Computed values

Task: estimate the PBEsol on HSE06 geometries result for N on O's site next to a vacancy of Al in theta-Al2O3 (space group C2/m) (charge -2, spin 1, on the Al site with 4 O at a mean 1.77 Å and the O site with 3 Al at a mean 1.83 Å, about Cs symmetry, nucleus: Al with 5 O at 1.84 to 2.09 Å and 1 N at 1.93 Å, 1.93 Å from the atom with the most spin, mean of 2 alike).
Answer: ²⁷Al nuclear quadrupole coupling constant (NQCC) -4.61 MHz and Voronoi spin population of the atom 0.009 electrons

Q: What does r2SCAN on HSE06 geometries give for C on N's site next to Zn on Al's site in wurtzite AlN (space group P63mc) (charge -1, spin 1/2, about C3v symmetry, nucleus: Al with 4 N at 1.89 to 1.93 Å, 2.86 Å from the atom with the most spin)?
A: The ²⁷Al nuclear quadrupole coupling constant (NQCC) is 3.99 MHz and the Voronoi spin population of the atom is 0.004 electrons.